Within transition-state theory on rev-vdW-DF2//r2SCAN+rVV10 (no better than guessing on published processes), the initial uptake of MoCl5 after the inhibitor hexafluoroacetylacetone (enol) (100 Pa; a full layer wherever it stays) on Mo(110) (clean) vs. a-SiO₂ (4.1 OH nm⁻²) (precursor at 10 Pa) (remark: this method missed its lab check on sticking probabilities; first steps on ideal surfaces, not a film's selectivity; one patch of a glass that a learned potential made; the limits are for a further step that takes 1 s or no time; the slab has a lower form; this approach missed its lab check on selectivity; uptake on Mo(110) is rough; uptake on SiO2 may be too low) is found to have a lower limit of log10 of the uptake rate on Mo(110) over that on SiO2 (400 °C) of -11.1, a lower limit of log10 of the uptake rate on Mo(110) over that on SiO2 (550 °C) of -11.6, a upper limit of log10 of the uptake rate on Mo(110) over that on SiO2 (400 °C) of -7.8 and a upper limit of log10 of the uptake rate on Mo(110) over that on SiO2 (550 °C) of -6.4.